DFT results

| Crystal | Symmetry | Method | Remark | Result |
|---|---|---|---|---|
| Bi₂CoRuO₈ | #65 | r²SCAN+U | - | elastic stiffness constant C44 66.3 GPa; elastic stiffness constant C55 86.5 GPa; elastic stiffness constant C66 33.6 GPa |
| ThCrB₄ | #55 | r2SCAN | - | elastic stiffness constant C11 481 GPa; elastic stiffness constant C12 41.4 GPa; elastic stiffness constant C13 130 GPa; elastic stiffness constant C22 485 GPa; elastic stiffness constant C23 129 GPa; elastic stiffness constant C33 363 GPa |
| LuYO₃ | #194 | r2SCAN | - | elastic stiffness constant C11 260 GPa; elastic stiffness constant C12 145 GPa; elastic stiffness constant C13 89.8 GPa; elastic stiffness constant C33 220 GPa; elastic stiffness constant C44 72.0 GPa |
| La₃PN | #11 | r²SCAN+rVV10 | - | elastic stiffness constant C44 22.4 GPa; elastic stiffness constant C55 31.0 GPa; elastic stiffness constant C66 13.1 GPa; elastic stiffness constant C15 -6.2 GPa; elastic stiffness constant C25 -9.8 GPa; elastic stiffness constant C35 -8.2 GPa |
| V₆CoGe | #200 | r2SCAN | - | elastic stiffness constant C11 344 GPa; elastic stiffness constant C12 123 GPa; elastic stiffness constant C44 87.2 GPa |
| La₆As₅F | #12 | r²SCAN+rVV10 | - | elastic stiffness constant C46 14.3 GPa |
| Ba₂SnSbP | #11 | r²SCAN+rVV10 | elastically unstable | elastic stiffness constant C46 6.4 GPa |
| RbBa(NH₂)₃ | #15 | r2SCAN | - | elastic stiffness constant C11 19.2 GPa; elastic stiffness constant C12 13.1 GPa; elastic stiffness constant C13 9.8 GPa; elastic stiffness constant C22 31.8 GPa; elastic stiffness constant C23 15.4 GPa; elastic stiffness constant C33 47.6 GPa |
| SrLaAlS₄ | #11 | r2SCAN | elastically unstable | elastic stiffness constant C11 92.3 GPa; elastic stiffness constant C12 21.7 GPa; elastic stiffness constant C13 32.7 GPa; elastic stiffness constant C22 65.5 GPa; elastic stiffness constant C23 18.9 GPa; elastic stiffness constant C33 95.9 GPa |
| V₅W₂Mo₅ | #12 | r2SCAN | - | elastic stiffness constant C46 1.1 GPa |
| Y₃NiPt₂ | #11 | r2SCAN | - | elastic stiffness constant C46 1.4 GPa |
| CoZr₄S₈ | #12 | r2SCAN | - | elastic stiffness constant C11 90.5 GPa; elastic stiffness constant C12 27.3 GPa; elastic stiffness constant C13 25.2 GPa; elastic stiffness constant C22 146 GPa; elastic stiffness constant C23 34.4 GPa; elastic stiffness constant C33 147 GPa |
| C9H10NO9Tb | P-1 | r²SCAN+rVV10 | - | elastic stiffness constant C44 18.8 GPa; elastic stiffness constant C55 11.2 GPa; elastic stiffness constant C66 18.7 GPa; elastic stiffness constant C14 -2.5 GPa; elastic stiffness constant C15 4.1 GPa; elastic stiffness constant C16 -3.3 GPa |
| Sr₃HfV₂O₉ | #5 | r²SCAN+U | - | elastic stiffness constant C44 102 GPa; elastic stiffness constant C55 106 GPa; elastic stiffness constant C66 100 GPa; elastic stiffness constant C15 -3.4 GPa; elastic stiffness constant C25 11.0 GPa; elastic stiffness constant C35 4.3 GPa |
| BaRhIn₂ | #63 | r2SCAN | - | elastic stiffness constant C44 29.4 GPa; elastic stiffness constant C55 48.3 GPa; elastic stiffness constant C66 24.3 GPa |
| SmCuPb | P63mc | r2SCAN | - | elastic stiffness constant C11 143 GPa; elastic stiffness constant C12 56.8 GPa; elastic stiffness constant C13 43.5 GPa; elastic stiffness constant C33 110 GPa; elastic stiffness constant C44 59.4 GPa |
| Ti2Ni2RhIrGa2 | P-4m2 | r2SCAN | - | elastic stiffness constant C11 323 GPa; elastic stiffness constant C12 98.5 GPa; elastic stiffness constant C13 188 GPa; elastic stiffness constant C33 233 GPa; elastic stiffness constant C44 111 GPa; elastic stiffness constant C66 22.7 GPa |
| CaFe2P2 | I4/mmm | r2SCAN | - | elastic stiffness constant C11 165 GPa; elastic stiffness constant C12 38.8 GPa; elastic stiffness constant C13 39.9 GPa; elastic stiffness constant C33 57.0 GPa; elastic stiffness constant C44 33.0 GPa; elastic stiffness constant C66 68.8 GPa |
| AgVP₂S₆ | #13 | r²SCAN+rVV10 | - | elastic stiffness constant C11 30.4 GPa; elastic stiffness constant C12 16.6 GPa; elastic stiffness constant C13 11.9 GPa; elastic stiffness constant C22 85.6 GPa; elastic stiffness constant C23 35.8 GPa; elastic stiffness constant C33 90.1 GPa |
| ordered Ta₀.₂Nb₀.₈ | #87 | r2SCAN | - | elastic stiffness constant C11 240 GPa; elastic stiffness constant C12 162 GPa; elastic stiffness constant C13 141 GPa; elastic stiffness constant C33 256 GPa; elastic stiffness constant C44 23.2 GPa; elastic stiffness constant C66 44.4 GPa |
| C₁₀H₁₄MnN₄O₈ | #2 | r²SCAN+rVV10 | - | elastic stiffness constant C45 2.7 GPa; elastic stiffness constant C46 -3.8 GPa; elastic stiffness constant C56 2.0 GPa |
| Sc₆Ru₅Sn | #71 | r2SCAN | - | elastic stiffness constant C44 59.2 GPa; elastic stiffness constant C55 80.5 GPa; elastic stiffness constant C66 58.7 GPa |
| C₂H₁₀MoN₂O₁₀S₂ | #15 | r²SCAN+U+rVV10 | - | elastic stiffness constant C46 6.1 GPa |
| TaPt₂Cu₂ | #12 | r2SCAN | - | elastic stiffness constant C11 357 GPa; elastic stiffness constant C12 206 GPa; elastic stiffness constant C13 160 GPa; elastic stiffness constant C22 298 GPa; elastic stiffness constant C23 196 GPa; elastic stiffness constant C33 308 GPa |
| SrNi₂B₂N | #139 | r2SCAN | - | elastic stiffness constant C11 222 GPa; elastic stiffness constant C12 143 GPa; elastic stiffness constant C13 114 GPa; elastic stiffness constant C33 228 GPa; elastic stiffness constant C44 90.7 GPa; elastic stiffness constant C66 124 GPa |
| Sc₃As | #63 | r2SCAN | - | elastic stiffness constant C44 42.9 GPa; elastic stiffness constant C55 67.2 GPa; elastic stiffness constant C66 50.7 GPa |
| PuGa3 | R-3m | r2SCAN | - | elastic stiffness constant C11 122 GPa; elastic stiffness constant C12 45.7 GPa; elastic stiffness constant C13 49.4 GPa; elastic stiffness constant C33 145 GPa; elastic stiffness constant C44 55.5 GPa; elastic stiffness constant C14 3.3 GPa |
| C₇H₁₅NaO₇Te | #4 | r²SCAN+rVV10 | - | elastic stiffness constant C11 37.5 GPa; elastic stiffness constant C12 11.8 GPa; elastic stiffness constant C13 12.9 GPa; elastic stiffness constant C22 32.0 GPa; elastic stiffness constant C23 12.5 GPa; elastic stiffness constant C33 31.5 GPa |
| Ba₆Nb₂O₁₁ | #1 | r2SCAN | - | elastic stiffness constant C45 2.0 GPa; elastic stiffness constant C46 -0.6 GPa; elastic stiffness constant C56 -0.2 GPa |
| NbS₄ | #15 | r²SCAN+rVV10 | - | elastic stiffness constant C44 8.8 GPa; elastic stiffness constant C55 28.4 GPa; elastic stiffness constant C66 7.7 GPa; elastic stiffness constant C15 40.6 GPa; elastic stiffness constant C25 -0.2 GPa; elastic stiffness constant C35 11.4 GPa |
| Pr₄B₄O₁₁F₂ | #15 | r2SCAN | - | elastic stiffness constant C46 -11.4 GPa |
| C₁₀H₁₀F₄N₃NbO | #9 | r²SCAN+rVV10 | - | elastic stiffness constant C11 37.7 GPa; elastic stiffness constant C12 13.7 GPa; elastic stiffness constant C13 15.5 GPa; elastic stiffness constant C22 55.3 GPa; elastic stiffness constant C23 14.2 GPa; elastic stiffness constant C33 21.0 GPa |